| compound | method | remark | E_form using CH4 gas and H2 gas as references [eV] |
|---|---|---|---|
| cyclo[C(C)CHCHCHCHCH](ads) on Mo(110) | r2SCAN+rVV10//rev-vdW-DF2 | the same calculation in rev-vdW-DF2 missed its lab check | 6.05 |